DFT results

According to DFT-PBE, Cu2AuAl (space group Fm-3m, #225) (remark: without LO-TO splitting) has a highest-frequency Γ mode without LO–TO splitting of 223 1/cm.
At the DFT-r2SCAN level, Rb2AgInF6 (space group Fm-3m, #225) shows a theoretical electronic band gap of 2.28 eV.
At the DFT-PBE level, L10 MnPd (space group P4/mmm, #123) (+1.8% shear deformation between [100] and [001]) shows a largest local magnetic moment (spin contribution) of 3.799 μB, an E_strain of 1.346 meV atom⁻¹ and a shearing stress (τ) of 1.627 GPa. Experiment gives unstrained MnPd (CuAuI type, P4/mmm) an ordered moment of 4.4 μB (for Mn, 298 K, neutron diffraction).
According to DFT-PBEsol, GeSi13 (space group Cm, #8) ((001) in-plane biaxial strain of -4.5%, no out-of-plane cell relaxation) has an E_strain of 62.94 meV atom⁻¹ and a mean in-plane stress σ_∥ (positive = tensile) of -12.04 GPa.